First-principles data

Q: What does the study of adsorption in HSE06 (starting from r2SCAN's structures) give for the (111) Pd7Ge surface (Fm-3m)?
A: The adsorption energy of S by HSE06 is -1.507 eV.

Task: estimate the the study of adsorption in HSE06 (starting from r2SCAN's structures) result for the (001) Cs5GeAs3 surface (Pnma).
Answer: adsorption energy of S by HSE06 -1.37 eV

Q: What does the study of adsorption in HSE06 (starting from r2SCAN's structures) give for the (111) ThCu4Ag surface (F-43m)?
A: The adsorption energy of S by HSE06 is -2.147 eV.

Task: estimate the the study of adsorption in HSE06 (starting from r2SCAN's structures) result for the (11-20) SrGe2 surface (P-3m1).
Answer: adsorption energy of S by HSE06 -1.29 eV